First-principles data

[MEAM (force field)] Cu7 Pd3 in No. 12: frequency of the lowest Γ-point optical mode (negative values denote imaginary frequencies) = 82.81 1/cm
[DFT-PBEsol] TiNi5 in F-43m: average volume per atom = 11.3 Å³ per atom
[SCAN] Al4 Cd1 P4 S1 in No. 160 (remark: doubtful: it includes the strain energy of another functional's geometry): ΔE_f = -0.76 eV atom⁻¹
[SevenNet-l3i5 (machine-learned potential)] Au1 Ba4 Cu2 in No. 1, ordered variant in P1: ΔE_f = -0.23 eV atom⁻¹